Ni in the symmetric tilt Σ3(112)/[11̄0] GB of fcc Rh, 1 solute atom per 0.71 nm² / r²SCAN (remark: this method missed its lab check) / solute segregation energy to the lowest-energy site from a substitutional site in bulk Rh (negative if bound): -0.13 eV